Simulation summary

Within r2SCAN+rVV10, the reaction P-O + HBr → P-Br + H-O of one molecule with one P-O bond in BPSG with an atomic ratio B:P:Si = 3:2:14 (modeled as Si28B6P4O75) (at one 1.56 Å bond picked for a low transition state, with the attacked P bonded to 4 O, and the leaving O to 1 B and 1 P at an angle of 110° to the bond, with the molecule beside it, before it reacts) (remark: the glass is a bond-switching model; other bonds change too; the molecule is no longer intact at the start) is found to have a P–O distance for the scissile bond (attacked to departing atom) of 1.50 angstrom, a r(P_attacked–Br_molecule) of 3.84 angstrom, a distance between the Br of the molecule and the transferred H of 1.72 angstrom and a distance between the leaving-group oxygen and the transferring hydrogen of 1.11 angstrom.

The reaction P-O + CH3OH → P-OCH3 + H-O of one molecule with one P-O bond in phosphosilicate glass with one P to eight Si (modelled as Si32P4O74) (at one 1.58 Å bond picked for a low transition state, with the attacked P bonded to 4 O, and the leaving O to 1 P and 1 Si at an angle of 137° to the bond, with the molecule beside it, before it reacts) was studied in r2SCAN+rVV10 (remark: the glass is a bond-switching model), where its P–O distance for the scissile bond (attacked to departing atom) equals 1.58 angstrom, its r(P_attacked–O_molecule) equals 4.06 angstrom, its distance between the O of the molecule and the transferred H equals 0.97 angstrom and its distance between the leaving-group oxygen and the transferring hydrogen equals 3.76 angstrom.